4H-ZnS, uniaxial [0001] strain of +1.6% / HSE12 / computed band gap 3.7 eV [measured: unstrained ZnS (4H, P63mc): band gap = 3.85 eV]
K3GeSe3 in C2/m, No. 12 / HSE06 / computed band gap 2.8 eV
TaAgAl2 in P4/mmm, No. 123 / HISS+SOC / computed band gap 0.0 eV
SrAs2Se3S in P1 / GW (G₀W₀@HSE06) / computed band gap 2.3 eV
ordered Na1.75Li0.25O in P-43m, No. 215 / PBEsol / computed band gap 2.1 eV
NbAl7 in P2/m, No. 10 / PBEsol+DMFT / computed band gap 0.0 eV
ordered CuGaSe1.5S0.5 in C2, No. 5 / LDA / computed band gap 0.5 eV [measured: CuGaSe1.5S0.5 (alloy, I-42d): optical gap = 1.67 eV (absorption)]
Sn3PbCl4I4 in P1, No. 1 / HSE06 / computed band gap 2.9 eV
RuGa2 in Fddd, No. 70 / MGGAC / computed band gap 0.3 eV [measured: band gap = 0.42 eV]
TiTaNbRh in F-43m, on the lattice of TiTaMoRh / HSEsol / computed band gap 0.0 eV
Ag3NiIn2 in Pm, No. 6 / r2SCAN / computed band gap 0.0 eV
BaAg2SiS2Te2 in C2, No. 5 / AM05 / computed band gap 0.9 eV
HfSe2 in R-3m, No. 166, (0001) biaxial strain, ε = -3% / HSE06+D3 (remark: doubtful: two programs disagree under rev-vdW-DF2) / computed band gap 0.6 eV [measured: unstrained HfSe2 (P-3m1): band gap = 1.13 eV]
TiSe2Br2 in C2/m, No. 12, lattice parameters set to ZrSe2Br2 values / HSE03+SOC / computed band gap 1.5 eV
ZnIn3AsTe4 in P1, No. 1 / AM05 / computed band gap 0.7 eV
Cd3Hg2Se5 in R3m, -1% biaxial strain in the (10-10) plane / HSE06 / computed band gap 0.7 eV
Pb2SnS2Te in P-3m1, No. 164 / HSE06 / computed band gap 0.6 eV
SrTaP2O8 in C2/m, -1% biaxial strain in the (001) plane / WC / computed band gap 0.0 eV
L12 Pt3In, (111) biaxial strain, ε = -0.8% / HISS / computed band gap 0.0 eV [measured: unstrained Pt3In (Cu3Au type, Pm-3m): band gap = 0 eV (a metal, no gap)]
NbZrTa2N4 in Pmm2, on the lattice of HfZrTa2N4 / r2SCAN / computed band gap 0.0 eV
K2NiF4-type Ca2SiO4, (100) biaxial strain, ε = +1% / PBE0 / computed band gap 6.9 eV
Ca2Pt3Sn in R-3m, No. 166 / HISS+SOC / computed band gap 0.0 eV
KSnBr3 in R3c, No. 161 / r2SCAN / computed band gap 2.6 eV
ordered Zn0.5Cd0.5Ti2O5 in Amm2, No. 38 / HSEsol / computed band gap 4.7 eV
ordered Mo0.75W0.25Se3 in R-3, No. 148 / GFN1-xTB (tight binding) / computed band gap 0.0 eV
NaMgAs in P4/nmm, No. 129 / LDA / computed band gap 0.9 eV
Si2Al3 in R-3m, No. 166 / HSE06 / computed band gap 0.0 eV
Cu2HgSiSe4 in I-42m, No. 121, (001) biaxial strain, ε = -1.5% / HISS+SOC / computed band gap 1.6 eV
Mg2Zn3S5 in R3m / HSE06 / computed band gap 3.5 eV
AgIn2 in P63/mmc, No. 194 / vdW-DF3-opt2 / computed band gap 0.0 eV [measured: AgIn2 (C16, I4/mcm): band gap = 0 eV (a metal, no gap)]
MgCN2 in R-3m, No. 166, (11-20) biaxial strain, ε = -0.5% / MS2 / computed band gap 4.3 eV
Hg2SeTe in I-42d / PBEsol+D3(BJ) / computed band gap 0.0 eV